Calculated properties

[r²SCAN with semicore states] amorphous gallium-zinc oxide (5:1 Ga:Zn), Ga atom (bonded to 6 O at 1.91 to 2.10 Å), quenched, defect-free, sample ID 3 (remark: such values missed their lab check; a learned potential made the glass): nuclear quadrupole coupling constant C_Q of ⁷¹Ga = 17.6 MHz